At the DFT (PBEsol) level, CaGeHgSb<sub>2</sub> in #187 (-2.4% equibiaxial strain in (0001), other strain components zero) shows a D(E) averaged from about 0.2 eV below to about 0.2 eV above E<sub>F</sub> of 0.555 states/eV per atom.